We ran GGA-PBE on HfAlLaO₅ in #15 and found that its heat of formation is -3.33 eV/atom.